{"compound": "TlCoB2O6", "space_group": "R-3, #148", "system": "Ni replacing Co, 1 in 4", "method": "r2SCAN+rVV10", "remark": "doubtful: the cells may be in different spin or electronic states, so their differences needn't come from the stated change", "net spin magnetic moment per cell [μB]": 13, "highest spin moment of any atom [μB]": 3.078}
{"compound": "TaNb2", "space_group": "Cmmm", "system": "neutral H interstitial, 24-atom cell, Ta-rich", "method": "TM", "remark": "doubtful: it includes the strain energy of another functional's geometry", "defect formation energy [eV]": -0.52}
{"compound": "KNCO(11-20)", "space_group": "R3m, #160", "system": "8.3 Å film", "method": "hybrid DFT (HSE06)", "ionisation energy [eV]": 6.60}
{"compound": "Sc5ZrIn4", "space_group": "P4/mmm", "method": "DFT-PBEsol", "cell volume per atom [Å3/atom]": 21.9}
{"compound": "Fe5Mn2Ni5", "space_group": "C2/m, #12", "method": "PET-OMat-S (machine-learned potential)", "B_0 [GPa]": 102}
{"compound": "tetragonal scheelite BiVO4", "system": "Cr replacing vanadium, 1 in 4", "method": "DFT (r2SCAN)", "net spin magnetic moment per cell [μB]": 1, "highest spin moment of any atom [μB]": 0.816}
{"compound": "NpPd2Si2", "space_group": "I4/mmm", "method": "hybrid DFT (HSE06)", "remark": "not the ground state", "magnetic moment [μB per atom]": 0.85}
{"compound": "Lu4PtCd", "space_group": "F-43m, #216", "system": "neutral Cd self-interstitial, 24-atom cell", "method": "LDA (VWN)", "net spin magnetic moment per cell [μB]": 0.000, "highest spin moment of any atom [μB]": 0.000}
{"compound": "Sr2Cu3InSn4", "space_group": "C222, #21", "system": "La replacing Sr, 1 in 6", "method": "hybrid DFT (HSE06)", "substitution energy E_sub [eV]": -0.67}
{"compound": "IrGeP", "space_group": "Pmn21, #31", "method": "HISS", "calculated minimum vertical band gap [eV]": 1.348, "directionally averaged hole effective mass (harmonic mean) [m₀]": 0.210}
{"compound": "SiTe", "system": "Ga replacing Si in a sheet, 1 in 18", "method": "DFT (r2SCAN)", "remark": "doubtful", "workfunction [eV]": 4.54}
{"compound": "Ti5Co3", "space_group": "P63/mcm", "system": "neutral O interstitial, 32-atom cell, Ti-rich", "method": "SOGGA", "remark": "doubtful: it includes the strain energy of another functional's geometry", "defect formation energy [eV]": -5.87}